First-principles data

r²SCAN+rVV10 predicts that CuGeTe4 (C2/m) has a Drude plasma frequency of 6.63 eV, a Fermi velocity vF (rms) of 8.69 ×10⁵ m/s, a ρ0λ product of 10.2 ×10⁻¹⁶ Ω m², a min. plasma freq. of 5.88 eV, a ħω_p (max) of 7.29 eV and a ρ × λ (best axis) of 8.63 ×10⁻¹⁶ Ω m².
r2SCAN gives LaPd3Au9 (C2/m) a Drude plasma frequency of 4.22 eV, a Fermi velocity vF (rms) of 6.44 ×10⁵ m/s, a ρ0λ product of 18.6 ×10⁻¹⁶ Ω m², a min. plasma freq. of 3.56 eV, a ħω_p (max) of 4.61 eV and a ρ × λ (best axis) of 15.8 ×10⁻¹⁶ Ω m².
r2SCAN predicts that YNi4P2 (P42/mnm) has a Drude plasma frequency of 2.72 eV, a Fermi velocity vF (rms) of 2.24 ×10⁵ m/s, a ρ0λ product of 16.6 ×10⁻¹⁶ Ω m², a min. plasma freq. of 2.51 eV, a ħω_p (max) of 3.09 eV and a ρ × λ (best axis) of 13.2 ×10⁻¹⁶ Ω m².
r2SCAN predicts that Ca2MgNSn (P4/mmm) has a Drude plasma frequency of 3.35 eV, a Fermi velocity vF (rms) of 5.24 ×10⁵ m/s, a ρ0λ product of 25.1 ×10⁻¹⁶ Ω m², a min. plasma freq. of 2.25 eV, a ħω_p (max) of 4.85 eV and a ρ × λ (best axis) of 13.3 ×10⁻¹⁶ Ω m².
r2SCAN predicts that SiV (P213) has a Drude plasma frequency of 3.62 eV, a Fermi velocity vF (rms) of 3.91 ×10⁵ m/s and a ρ0λ product of 15.0 ×10⁻¹⁶ Ω m².
r2SCAN gives BaCu4Ga2 (I4/mcm) a Drude plasma frequency of 4.31 eV, a Fermi velocity vF (rms) of 5.04 ×10⁵ m/s, a ρ0λ product of 15.0 ×10⁻¹⁶ Ω m², a min. plasma freq. of 4.08 eV, a ħω_p (max) of 4.73 eV and a ρ × λ (best axis) of 12.0 ×10⁻¹⁶ Ω m².
r²SCAN+rVV10 predicts that Te6V2Zr (C2/m) has a Drude plasma frequency of 2.40 eV, a Fermi velocity vF (rms) of 3.40 ×10⁵ m/s, a ρ0λ product of 36.2 ×10⁻¹⁶ Ω m², a min. plasma freq. of 1.78 eV, a ħω_p (max) of 2.89 eV and a ρ × λ (best axis) of 27.1 ×10⁻¹⁶ Ω m².
r2SCAN predicts that La2MnPt4Sb3 (P-4m2) has a Drude plasma frequency of 2.30 eV, a Fermi velocity vF (rms) of 3.19 ×10⁵ m/s, a ρ0λ product of 34.3 ×10⁻¹⁶ Ω m², a min. plasma freq. of 2.21 eV, a ħω_p (max) of 2.34 eV and a ρ × λ (best axis) of 32.9 ×10⁻¹⁶ Ω m².
r2SCAN predicts that YScAu4Zn2 (R-3m) has a Drude plasma frequency of 5.87 eV, a Fermi velocity vF (rms) of 7.57 ×10⁵ m/s, a ρ0λ product of 11.5 ×10⁻¹⁶ Ω m², a min. plasma freq. of 4.80 eV, a ħω_p (max) of 6.34 eV and a ρ × λ (best axis) of 10.1 ×10⁻¹⁶ Ω m².
r2SCAN predicts that TiNiGe (Pnma) has a Drude plasma frequency of 0.96 eV, a Fermi velocity vF (rms) of 2.22 ×10⁵ m/s, a ρ0λ product of 123 ×10⁻¹⁶ Ω m², a min. plasma freq. of 0.72 eV, a ħω_p (max) of 1.18 eV and a ρ × λ (best axis) of 83.4 ×10⁻¹⁶ Ω m².
r2SCAN gives Co3CrSc2 (P63/mmc) a Drude plasma frequency of 2.62 eV, a Fermi velocity vF (rms) of 2.18 ×10⁵ m/s, a ρ0λ product of 17.4 ×10⁻¹⁶ Ω m², a min. plasma freq. of 2.03 eV, a ħω_p (max) of 2.86 eV and a ρ × λ (best axis) of 15.1 ×10⁻¹⁶ Ω m².
r2SCAN predicts that C2InSbZr4 (P-6m2) has a Drude plasma frequency of 4.14 eV, a Fermi velocity vF (rms) of 5.91 ×10⁵ m/s, a ρ0λ product of 17.1 ×10⁻¹⁶ Ω m², a min. plasma freq. of 2.25 eV, a ħω_p (max) of 4.82 eV and a ρ × λ (best axis) of 12.8 ×10⁻¹⁶ Ω m².